Computed values

Crystal  Symmetry  Case  Functional  Remark  Result
Ge1 Ni7  P-6m2  (0001) plane strained biaxially by +2.4%  r2SCAN  doubtful  E_strained − E_unstrained 13.28 meV/atom; average in-plane normal stress (+ tensile, − compressive) 7.970 GPa
InGaAl3Sb5  R3m  -3% biaxial strain in the (0001) plane  PET-OMat-S (machine-learned potential)  -  E_strained − E_unstrained 18.18 meV/atom; average in-plane normal stress (+ tensile, − compressive) -3.229 GPa
Au3InBi  P3m1  +1% biaxial strain in the (0001) plane  PBEsol  doubtful  E_strained − E_unstrained 1.647 meV/atom
Ag1 Ba1 Fe1 Na1 O8 V2  P3m1  ε_biax = +2% in the (0001) plane, all other strains zero  r2SCAN  -  E_strained − E_unstrained 6.990 meV/atom; average in-plane normal stress (+ tensile, − compressive) 4.546 GPa
Hg3 S4 Sn1  P-43m  (001) plane strained biaxially by -1%  PET-OMAD-S+D3(BJ) (machine-learned potential)  -  E_strained − E_unstrained -0.025 meV/atom; average in-plane normal stress (+ tensile, − compressive) -0.048 GPa
Al1 Cu1 Ti2  Pmmm  (001) plane strained biaxially by +1.5%  PET-OMat-S (machine-learned potential)  -  E_strained − E_unstrained 4.388 meV/atom; average in-plane normal stress (+ tensile, − compressive) 3.141 GPa
Ba1 Sn2 Te3  P-3m1  ε_[0001] = -1.2%, uniaxial  PBEsol  -  E_strained − E_unstrained 0.620 meV/atom; axial stress under uniaxial loading (tensile positive) -0.446 GPa
ordered Ba3Mo0.5W0.5O6  R-3  (10-10) plane strained biaxially by -1%  PBEsol  -  E_strained − E_unstrained 1.521 meV/atom; average in-plane normal stress (+ tensile, − compressive) -1.193 GPa